the reaction H2* → 2 H* on Rh(111) precovered with 2.5 (MeCp) per nm², 1.57 nm² cell by optB88-vdW//rev-vdW-DF2 (remark: the same calculation in rev-vdW-DF2 missed its lab check on clean surfaces' barriers; any barrier to entering the layer is left out; no saddle, as the path falls straight to the products) → highest energy on the proposed pathway, relative to the vapor-phase reactant 0.07 eV
MoBr3–Br bond-breaking step MoBr4* → MoBr3* + Br* on Si-terminated Mo3Si(110) with 7.4 CH3 nm⁻² preadsorbed, in-plane cell area 1.35 nm² by r²SCAN+rVV10//rev-vdW-DF2 (remark: the same calculation in rev-vdW-DF2 missed its lab check on clean surfaces' barriers; the layer has a lower arrangement that the search missed; the barrier may be far too high, as the top wasn't joined to the reactant; any barrier to entering the layer is left out; no saddle, as the path falls straight to the products) → highest energy on the proposed pathway, relative to the vapor-phase reactant 0.19 eV
dissociation of Al(CH3)2Cl* into Al(CH3)Cl* and CH3* on the Al-terminated Al3Ti(110) slab precovered by CH3CH(CH3)O at 3.6 per nm², in-plane cell area 1.4 nm² by RPBE//rev-vdW-DF2 (remark: the layer rearranges into a higher form than its reference, and a lower one may exist; no saddle, and the path may rise further) → highest energy on the proposed pathway, relative to the vapor-phase reactant 1.59 eV
reaction Mo((CH3)3CN)2(N(CH3)2)2* → Mo((CH3)3CN)2(N(CH3)2)* + N(CH3)2* on Si-terminated tetragonal MoSi2(112) precovered with 19.4 Mo per nm², in-plane cell area 1.65 nm² by r²SCAN+rVV10//rev-vdW-DF2 (remark: the same calculation in rev-vdW-DF2 missed its lab check on clean surfaces' barriers; no saddle, as the path falls straight to the products) → highest energy on the proposed pathway, relative to the vapor-phase reactant -6.93 eV
reaction SiH2Cl2* → SiHCl2* + H* on Ru/Si-terminated CsCl-type RuSi(110) with 16.5 Ru per nm² preadsorbed, in-plane cell area 0.97 nm² by rev-vdW-DF2 (remark: this method missed its lab check on clean surfaces' barriers; the surface itself rearranges; the program warned about an electronic state; no saddle was found on the path; further bonds break past the saddle) → highest energy on the proposed pathway, relative to the vapor-phase reactant -0.66 eV
bond-breaking step IrCl(CO)3* → Ir(CO)3* + chlorine adatom on iridium (111) with a preadsorbed CH3 density of 5.8 nm⁻², in-plane cell area 1.03 nm² by optB88-vdW//rev-vdW-DF2 (remark: the same calculation in rev-vdW-DF2 missed its lab check on clean surfaces' barriers; no saddle, as the path falls straight to the products) → highest energy on the proposed pathway, relative to the vapor-phase reactant -2.06 eV
SiH2I2* ⟶ SiH2I* + I* on a 3.4 nm⁻² EtCp-precovered, Si-terminated CoSi2(111) surface, in-plane cell area 1.49 nm² by RPBE//rev-vdW-DF2 (remark: the layer has a lower arrangement that the search missed; a lower path may have been missed; no saddle, and the path may rise further) → highest energy on the proposed pathway, relative to the vapor-phase reactant 2.58 eV